Simulation summary

With PBEsol ΔSCF on r2SCAN+rVV10 geometries, we obtain for a Si atom (in Cl2Si; bonded to 2 Cl, and to 2 O of the surface) of reacted SiCl4 (split into Cl2Si (on O) and 2 × Cl (on Al)) on bare amorphous Al2O3 (coverage 0.90 per nm²) (remark: its lab check passed, but had no case like this; one small patch, and a learned potential made the glass; other products may be lower) a core-level Si 2p3/2 binding energy (from the vacuum level of the adsorbate-free surface, calibrated to one measured line) of 109.46 eV. Calculations on a surface Si atom (bonded to H and 2 Si, and to C of the adsorbate; 0.1 Å above the adsorbate-free surface's top heavy atom) beside reacted hexafluorobutadiene (split into C4F5 (on Si) and F (on Si)) on H-terminated Si(100)-(2×1) (one H per dimer atom) (at a coverage of 0.85/nm²) with r2SCAN ΔSCF on r2SCAN+rVV10 geometries (remark: its lab check passed, but had no case like this; other products may be lower) yield a core-level Si 2p3/2 binding energy (from the vacuum level of the adsorbate-free surface, calibrated to one measured line) of 104.49 eV, a core-level Si 2p3/2 binding-energy shift (relative to the substrate's own line) of 0.65 eV, an initial-state part of the Si 2p3/2 shift (relative to the substrate's own line) of 0.21 eV and a final-state (screening) part of the Si 2p3/2 shift (relative to the substrate's own line) of 0.44 eV. Calculations on a Si atom (in C3H9Si; bonded to 3 C, and to N of the surface) of the adsorbed product of the step N-H* + SiMe3(NMe2) → N-SiMe3* + HNMe2 on NH₂-terminated α-cristobalite SiO₂(101) (4.9 NH₂/nm²) (at a coverage of 0.61/nm²) with HSE06 ΔSCF on r2SCAN+rVV10 geometries (remark: its lab check passed, but had no case like this; one of several forms of this termination; the surface is metastable, as it has a lower form; the product may have lower forms) yield a core-level Si 2p3/2 binding energy (from the vacuum level of the adsorbate-free surface, calibrated to one measured line) of 105.00 eV and a core-level Si 2p3/2 binding-energy shift (relative to the substrate's own line) of -2.04 eV. Calculations on a surface Si atom (bonded to 3 Co and 2 Si, and to F of the adsorbate; 0.1 Å below the adsorbate-free surface's top heavy atom) beside reacted MoF6 (split into F4Mo (on Co and Si) and 2 × F (on Si)) on bare CoSi2(111), ending in a Si-Co-Si trilayer (coverage 0.91 per nm²) with r2SCAN ΔSCF on r2SCAN+rVV10 geometries (remark: its lab check passed, but had no case like this; other products may be lower) yield a core-level Si 2p3/2 binding energy (from the Fermi level, calibrated to one measured line) of 100.06 eV, a core-level Si 2p3/2 binding-energy shift (relative to the substrate's own line) of 0.67 eV, an initial-state part of the Si 2p3/2 shift (relative to the substrate's own line) of 0.46 eV and a final-state (screening) part of the Si 2p3/2 shift (relative to the substrate's own line) of 0.21 eV. Calculations on a surface Si atom (bonded to 2 Si and 4 Ti, and to Si of the adsorbate; 0.1 Å below the adsorbate-free surface's top heavy atom) beside intact adsorbed SiF4 on bare C54-TiSi2(001) (coverage 0.64 per nm²) with r2SCAN ΔSCF on r2SCAN+rVV10 geometries (remark: its lab check passed, but had no case like this; the thin slab distorts; the surface is metastable, as it has a lower form; a bond of the surface opens) yield a core-level Si 2p3/2 binding energy (from the Fermi level, calibrated to one measured line) of 99.11 eV, a core-level Si 2p3/2 binding-energy shift (relative to the substrate's own line) of 0.13 eV, an initial-state part of the Si 2p3/2 shift (relative to the substrate's own line) of 0.15 eV and a final-state (screening) part of the Si 2p3/2 shift (relative to the substrate's own line) of -0.02 eV. With PBEsol ΔSCF on r2SCAN+rVV10 geometries, we obtain for a surface Si atom (bonded to Si and 2 Ge, and to O of the adsorbate; level with the adsorbate-free surface's top heavy atom) beside reacted MeCHO (turned into C2H5O (with H from the slab, on Si)) on Si₀.₅Ge₀.₅(100)(2×1) surface with one hydrogen atom bonded to each end of every dimer (at a coverage of 0.82/nm²) (remark: one random arrangement of the alloy; other products may be lower) a core-level Si 2p3/2 binding energy (from the vacuum level of the adsorbate-free surface, calibrated to one measured line) of 104.75 eV and a core-level Si 2p3/2 binding-energy shift (relative to the substrate's own line) of 0.67 eV. Calculations on a Si atom (in H4NSi2; bonded to 3 H and N) of reacted trisilylamine (split into SiH2 (on N and Ta), 3 × H (on Ta) and H4NSi2 (on N and Ta)) on structurally distorted (100)-oriented cubic TaN with a bare surface (at a coverage of 0.65/nm²) with PBEsol ΔSCF on r2SCAN+rVV10 geometries (remark: its lab check passed, but had no case like this; the thin slab distorts; the surface is metastable, as it has a lower form; the slab is probably too thin, so it may be 0.4 eV off; other products may be lower) yield a core-level Si 2p3/2 binding energy (from the Fermi level, calibrated to one measured line) of 101.28 eV. Calculations on a surface Si atom (bonded to 3 C, and to O of the adsorbate; 0.1 Å below the adsorbate-free surface's top heavy atom) beside reacted RuO4 (split into ORu (on C and Si) and 3 × OH (with H from the slab, on Si)) on Si-face 4H-SiC(0001) with 1 ML of H in on-top sites (at a coverage of 1.02/nm²) with r2SCAN ΔSCF on r2SCAN+rVV10 geometries (remark: its lab check passed, but had no case like this; other products may be lower) yield a core-level Si 2p3/2 binding energy (from the vacuum level of the adsorbate-free surface, calibrated to one measured line) of 106.23 eV, a core-level Si 2p3/2 binding-energy shift (relative to the substrate's own line) of 0.60 eV, an initial-state part of the Si 2p3/2 shift (relative to the substrate's own line) of 0.30 eV and a final-state (screening) part of the Si 2p3/2 shift (relative to the substrate's own line) of 0.30 eV.